ZnGaAlS4 (I-4) | r2SCAN+rVV10 | ρ_calc 3.35 g/cc | decomposition energy ΔE_d (compound minus competing phases) 12 meV atom⁻¹ | atomisation energy per atom 4.00 eV atom⁻¹
KAu (Pm-3m) | r²SCAN | ρ_calc 6.48 g/cc | atomisation energy per atom 2.44 eV atom⁻¹ | density of states at the Fermi level 0.02 per eV per atom
defect chalcopyrite CdAl2Se4 (I-4) | r²SCAN | ρ_calc 4.39 g/cc | decomposition energy ΔE_d (compound minus competing phases) -24 meV atom⁻¹ | atomisation energy per atom 3.60 eV atom⁻¹; vs measured: density 4.54 g/cm³ (tetragonal, chalcopyrite type, calculated from X-ray cell)
Pd72GeSi23 (P1) | r²SCAN | ρ_calc 9.97 g/cc | decomposition energy ΔE_d (compound minus competing phases) 0 meV atom⁻¹ | atomisation energy per atom 4.83 eV atom⁻¹ | density of states at the Fermi level 0.21 per eV per atom
AlTi15O32 (P-4m2) | r2SCANh | ρ_calc 3.88 g/cc | decomposition energy ΔE_d (compound minus competing phases) 40 meV atom⁻¹
Sc2Zr3Ge4 (Pnma) | r²SCAN | ρ_calc 6.09 g/cc | decomposition energy ΔE_d (compound minus competing phases) 30 meV atom⁻¹ | atomisation energy per atom 5.41 eV atom⁻¹ | density of states at the Fermi level 0.55 per eV per atom
α-Fe2O3 (R-3c) | r2SCAN+U+rVV10 | ρ_calc 5.27 g/cc | decomposition energy ΔE_d (compound minus competing phases) -119 meV atom⁻¹; vs measured: density 5.24 g/cm³ (α, mineral)
MgIn2N2 (P63/mmc) | r²SCAN | ρ_calc 6.44 g/cc | decomposition energy ΔE_d (compound minus competing phases) 7 meV atom⁻¹ | atomisation energy per atom 3.57 eV atom⁻¹
ScTi2Ir2 (I4/mmm) | r²SCAN | ρ_calc 9.47 g/cc | decomposition energy ΔE_d (compound minus competing phases) 131 meV atom⁻¹ | atomisation energy per atom 6.32 eV atom⁻¹ | density of states at the Fermi level 1.07 per eV per atom
Al4GeTe4 (I-4) | r2SCAN+rVV10 | ρ_calc 4.36 g/cc | decomposition energy ΔE_d (compound minus competing phases) -41 meV atom⁻¹ | atomisation energy per atom 3.67 eV atom⁻¹
ScNbNi2Sn2 (R3m) | r²SCAN | ρ_calc 7.48 g/cc | decomposition energy ΔE_d (compound minus competing phases) -105 meV atom⁻¹ | atomisation energy per atom 4.96 eV atom⁻¹
La7Mo7O30 (R-3) | r2SCAN+rVV10 | ρ_calc 6.21 g/cc | decomposition energy ΔE_d (compound minus competing phases) -1 meV atom⁻¹ | atomisation energy per atom 6.52 eV atom⁻¹
TaV2C (P6_3/mmc) | r²SCAN | ρ_calc 9.62 g/cc | decomposition energy ΔE_d (compound minus competing phases) 174 meV atom⁻¹ | atomisation energy per atom 6.55 eV atom⁻¹ | density of states at the Fermi level 1.04 per eV per atom
Sr2PbO4 (Pbam) | r²SCAN | ρ_calc 6.75 g/cc | decomposition energy ΔE_d (compound minus competing phases) -41 meV atom⁻¹ | atomisation energy per atom 4.81 eV atom⁻¹
Bi24PtAs7S48 (P1) | r2SCAN+rVV10 | ρ_calc 5.91 g/cc | decomposition energy ΔE_d (compound minus competing phases) 60 meV atom⁻¹ | atomisation energy per atom 3.29 eV atom⁻¹
Fe2Ni5Ga (Fmmm) | r²SCAN | ρ_calc 8.82 g/cc | decomposition energy ΔE_d (compound minus competing phases) 30 meV atom⁻¹ | atomisation energy per atom 4.60 eV atom⁻¹ | density of states at the Fermi level 0.61 per eV per atom
Pt2Sn (Pnma) | r²SCAN | ρ_calc 16.14 g/cc | decomposition energy ΔE_d (compound minus competing phases) 73 meV atom⁻¹ | atomisation energy per atom 5.26 eV atom⁻¹ | density of states at the Fermi level 0.27 per eV per atom
Pb2CdTeO6 (C2/c) | r²SCAN | ρ_calc 8.83 g/cc | decomposition energy ΔE_d (compound minus competing phases) 5 meV atom⁻¹ | atomisation energy per atom 3.88 eV atom⁻¹; vs measured: Pb2CdTeO6 (monoclinic): density 8.932 g/cm³ (calculated from X-ray cell)
InPaO4 (I4_1/amd) | r²SCAN | ρ_calc 9.14 g/cc | decomposition energy ΔE_d (compound minus competing phases) 54 meV atom⁻¹ | atomisation energy per atom 6.32 eV atom⁻¹
Dy2Mn12P7 (P-6) | r2SCAN+rVV10 | ρ_calc 6.82 g/cc | decomposition energy ΔE_d (compound minus competing phases) -13 meV atom⁻¹ | density of states at the Fermi level 0.54 per eV per atom
Rb2AgPS4 (P-1) | r²SCAN | ρ_calc 3.29 g/cc | decomposition energy ΔE_d (compound minus competing phases) -6 meV atom⁻¹ | atomisation energy per atom 3.34 eV atom⁻¹
Nd5AsS4 (I4/mmm) | r²SCAN | ρ_calc 6.25 g/cc | decomposition energy ΔE_d (compound minus competing phases) 9 meV atom⁻¹ | density of states at the Fermi level 0.41 per eV per atom
Bi6WO12 (R-3) | r²SCAN | ρ_calc 9.19 g/cc | decomposition energy ΔE_d (compound minus competing phases) 13 meV atom⁻¹ | atomisation energy per atom 4.47 eV atom⁻¹
InSbSe (Pm) | rev-vdW-DF2 | ρ_calc 5.20 g/cc | decomposition energy ΔE_d (compound minus competing phases) 39 meV atom⁻¹